[PBEsol] BaPdSb (P-6m2): electrical resistivity at 300 K = 34.7 μΩ-cm
[r2SCAN] BSc3Sn (Pm-3m, No. 221): electrical resistivity at 300 K = 55.8 μΩ-cm
[r2SCAN] LiN4Zr3 (I4/mmm, No. 139): electrical resistivity at 300 K = 23.5 μΩ-cm
[PBEsol] NaTaWB6 (R3m): electrical resistivity at 300 K = 14.6 μΩ-cm
[r2SCAN] Al2Li3 (R-3m, No. 166): electrical resistivity at 300 K = 10.5 μΩ-cm
[r2SCAN] SiSrZn (P63/mmc, No. 194): electrical resistivity at 300 K = 75.8 μΩ-cm
[r2SCAN] TlRhTe2 (P-3m1): electrical resistivity at 300 K = 63.9 μΩ-cm
[r2SCAN] NaTl2Y (Fm-3m, No. 225): electrical resistivity at 300 K = 16.6 μΩ-cm
[r2SCAN] D023 HfAl3 (I4/mmm): electrical resistivity at 300 K = 11.1 μΩ-cm [measured: resistivity 16.8 μΩ cm (293 K)]
[r2SCAN] D022 Pd3Ta: electrical resistivity at 300 K = 9.8 μΩ-cm
[r2SCAN] Ni3InN (Pm-3m): electrical resistivity at 300 K = 25.4 μΩ-cm
[r2SCAN] ZnZr2 (I4/mmm, No. 139): electrical resistivity at 300 K = 52.2 μΩ-cm